| formula | symmetry | system | method | remark | result |
|---|---|---|---|---|---|
| amorphous indium-zinc oxide (5:1 In:Zn) | - | O atom (bonded to 3 In and 1 Zn; 3.83 Å from the defect) at interstitial H (charge +1; as a hydroxyl; nearest metals In at 2.6 Å, In at 2.7 Å, In at 2.9 Å, In at 3.0 Å and In at 3.2 Å) | DFT (r2SCAN) | not checked against measurements; a learned potential made the glass; without the cell's charged background, about 0.2 eV higher per unit of positive charge; with the core hole its sign may differ | O 1s XPS binding energy shift (initial-state approximation) referenced to the mean of all O sites in the defect-free film 0.08 eV; initial-state O 1s core-level shift (CLS) from the same atom's binding energy in the pristine structure 0.17 eV |
| LiLaGe₂ | Pnma, No. 62 | at the r2SCAN equilibrium geometry, lattice constants ordered b < a < c | hybrid DFT (HSE06) | - | ballistic-limit conductance per cross-sectional area, current crossing the (111) plane 0.186 ×10¹⁵ S/m² |
| gas-phase reaction [Bi(OEt)3]2 → 2 Bi(OEt)3 | - | - | PBE0-D3(BJ) | not checked against measurements | ΔH_diss(298 K) 85.8 kJ/mol; entropy change of the reaction at 298 K and 1 bar 222 J/(mol K) |
| diamond-cubic Ge | Fd-3m, No. 227 | Pb_Ge center | hybrid DFT (HSE06) | this method missed its lab check | stable dopant charge state q (the only one) 0.00 e |